First-principles data

Cr5SiB2 (I4/mcm); r²SCAN, for the best-conducting or the mean polarisation (remark: above a zero of ε1 at 0.46 eV that is too damped to count); Epl of the lowest plasmon mode (best-conducting or average polarization): 22.65 eV
SbTeS3 (P2_1/m); r²SCAN+rVV10; B0: 34 GPa
Si3P4 (I-42m); r2SCAN; D_calc: 2.60 g/cm3; decomposition energy (negative if stable): 22 meV atom⁻¹; energy of cohesion: 4.09 eV/atom
Ge3TeSe2 (P3m1); r²SCANh; total magnetic moment per atom: 0.0 μB per atom
Li4Ni3Sn(PO4)4 (Pm); r²SCAN+U, with HSE06's ε∞; top of the phonon spectrum at Γ with the LO–TO correction applied: 1170 1/cm; Δn(0): 0.821
CrB-type ScSi (Cmcm); r2SCAN; r2SCAN resistivity of a square wire of width 8 nm at room temperature, including any spin-orbit correction: 13.5 μΩ-cm; Drude relaxation time at room temperature (r2SCAN, with any spin-orbit correction): 17.2 fs; electrical resistivity due to phonon scattering at 77 K in the Ziman approximation, using r2SCAN with any correction for spin-orbit interaction: 1.43 μΩ-cm; plasma frequency ωp (r²SCAN, with any spin-orbit correction): 4.01 eV; temperature coefficient of the phonon-limited resistivity at room temperature: 0.411 % per K; resistivity anisotropy ρ_max/ρ_min (r2SCAN, with any spin-orbit correction): 5.42
FeTi3S6(10-10) (P-31c); r2SCAN; electron work function: 5.2 eV
SrMg14ZnO16 (P4/mmm); HSE06; average volume per atom: 10 Å3/atom
LiNbO3-type magnesium metatitanate(11-26); r2SCAN (remark: may be polar); γ_surf: 1.7 J/m^2
Pd4Cu3Al2 (I4/mmm), (107) surface; PBEsol; electron work function: 4.8 eV
Zn3In2Te6 (R3); r²SCAN's bands fitted to HSE06's (with spin-orbit coupling); SOC-included HSE06 gap of the input bands: 1.25 eV
Hf3Cu4Ga4 (Immm); r2SCAN; D_calc: 10.46 g/cm3; decomposition energy (negative if stable): 3 meV atom⁻¹; energy of cohesion: 4.59 eV/atom; total DOS at the Fermi energy: 0.29 per eV per atom
Ti5O (C2/c); r2SCAN; formation energy: -1.0 eV/atom
InGa2N3 (Cmc21), (100) surface; r2SCAN; γ_surf: 1.8 J/m^2
Ga2Se5 (I4/m); r2SCAN; total magnetic moment per atom: 0.0 μB per atom
Sc3Sb2S (P-3m1); r2SCAN; average volume per atom: 23 Å3/atom
WAlSi (P3_212); r2SCAN; shear modulus μ: 139 GPa; elastic modulus (E): 341 GPa
PbBrCl (lead chlorobromide) (Pnma); optB86b-vdW; D_calc: 6.54 g/cm3; decomposition energy (negative if stable): -16 meV atom⁻¹
Y3Ir3Al (Cmcm); r2SCAN; formation energy: -1.0 eV/atom
La2SnSe (I4_1/amd); r²SCAN, with independent particles; film k at 365 nm: 1.64; index of refraction of the film at 365 nm: 2.36
La3BiO7 (Cmcm); HSE06; hole Fermi surface complexity factor (HSE06): 1.4; minimum effective mass of holes over all directions at the HSE06 level: 1.21 m₀; HSE06-calculated hole mass mh along the highest-mass direction: 7.64 m₀; minimum same-k energy spacing between the topmost valence band and the next near the valence band maximum in HSE06: 0.00 eV; assured hole Fermi surface complexity factor (HSE06): 1.4; assured hole density-of-states effective mass (HSE06): 3.02 m₀
ordered In0.5Al0.5As (R3m), temperature: 300, grain: 20, mass of: In, mass: 69.7; Boltzmann equation in the hybrid HSE06, with In's mass set to 69.7; off-diagonal share of the phonon thermal conductivity at room temperature in an HSE06 BTE calculation with the mass of one atomic species changed: 0.21 %; relative contribution of four-phonon processes to the scattering of heat-carrying modes at room temperature, from the HSE06 Boltzmann transport equation with the atomic mass of one element modified: 11.7 %; Λ50% of κL accumulation (300 K, BTE, HSE06, one element's mass changed): 216.2 nm; HSE06 phonon BTE thermal conductivity in the a direction at room temperature with a modified mass for one atomic species: 33.68 W m-1 K-1; BTE-calculated LTC along the b axis at room temperature using the HSE06 hybrid functional with one element assigned a different mass: 33.68 W m-1 K-1; lattice thermal conductivity along the c axis at room temperature (BTE, HSE06) with the atomic mass of one element altered: 26.43 W m-1 K-1
LiLa2SbO6 (P2_1/c), temperature: 300, mass of: Sb, mass: 45.0; Boltzmann equation in the hybrid HSE06, with Sb's mass set to 45; average lattice thermal conductivity at room temperature from the Boltzmann transport equation (HSE06, mass of one element changed): 2.22 W m-1 K-1; largest principal value of the HSE06 BTE lattice thermal conductivity tensor at room temperature after mass substitution on one element: 2.58 W m-1 K-1; smallest principal value of the HSE06 BTE lattice thermal conductivity tensor at room temperature with the mass of one element artificially altered: 1.78 W m-1 K-1; κph along the most conductive direction divided by κph along the least conductive at room temperature (Peierls–Boltzmann equation, HSE06, one element's mass artificially changed): 1.45; average isotopically pure lattice thermal conductivity at room temperature (BTE, HSE06, atomic mass of one element changed): 2.22 W m-1 K-1; mean frequency-normalised phonon broadening at room temperature from HSE06 Boltzmann transport with one element's atomic mass artificially changed: 4.56 %
Ba3Hf2O7 (I4/mmm); HSE06; calculated smallest direct gap: 5.29 eV; calculated Eg^SOC: 5.17 eV
CaGdO2 (R-3m); r2SCAN; D_calc: 6.76 g/cm3; decomposition energy (negative if stable): 110 meV atom⁻¹; energy of cohesion: 5.99 eV/atom; total DOS at the Fermi energy: 0.27 per eV per atom
ordered Mg0.5Zn0.5Al (Cmcm); r2SCAN; formation energy: 0.0 eV/atom
KIrSe2 (P-3m1); r2SCAN; average volume per atom: 23 Å3/atom
Ta6W5Ru (Immm); r²SCAN+rVV10; average volume per atom: 16 Å3/atom
Hf3Zr2Si4 (P41212); r2SCAN; total magnetic moment per atom: 0.0 μB per atom
ordered CuInSe0.5S1.5(0 0 1) (C2); r²SCAN+rVV10; γ_surf: 0.7 J/m^2
Ca4GaSn3 (Pmm2); r2SCAN; calculated energy gap: 0.0 eV
Ho2MgTiO6 (P2_1/c); r2SCAN; formation energy: -3.6 eV/atom